Computed values

crystal, case, theory, remark, result
neutral Si atom interacting with a neutral Cu atom in vacuum, "lowest electronic state found, spin-unrestricted", scalar-relativistic r2SCAN, -, difference between the numbers of majority- and minority-spin electrons at 0.5 Å 1; difference between the numbers of majority- and minority-spin electrons at 0.6 Å 1; difference between the numbers of majority- and minority-spin electrons at 0.7 Å 3; difference between the numbers of majority- and minority-spin electrons at 0.8 Å 3; difference between the numbers of majority- and minority-spin electrons at 0.9 Å 3; difference between the numbers of majority- and minority-spin electrons at 1 Å 3
free bismuth atom, lowest spin-unrestricted state found, scalar-relativistic r2SCAN, "lacks spin-orbit coupling, which matters here", net number of unpaired spins 3
neutral Zn atom interacting with a neutral Zr atom in vacuum, "lowest electronic state found, spin-unrestricted", scalar-relativistic CCSD(T), unlike r2SCAN's, difference between the numbers of majority- and minority-spin electrons at 1.4 Å 0.00; difference between the numbers of majority- and minority-spin electrons at 1.5 Å 0.00; difference between the numbers of majority- and minority-spin electrons at 1.6 Å 0.00
neutral Be atom interacting with a neutral Ba atom in vacuum, "lowest electronic state found, spin-unrestricted", scalar-relativistic LDA, unlike r2SCAN's, difference between the numbers of majority- and minority-spin electrons at 0.3 Å 0.00; difference between the numbers of majority- and minority-spin electrons at 0.6 Å 2